- Zr6Ir7Al16 (Fm-3m): r2SCAN volume 16.0 Å³ per atom
- Ti2AuC (Cmcm, No. 63): r2SCAN volume 13.7 Å³ per atom
- Cs3Ce2US6 (C2/m): r2SCAN+rVV10 volume 31.2 Å³ per atom
- LaZrZn2 (P4/mmm, No. 123): r2SCAN volume 21.9 Å³ per atom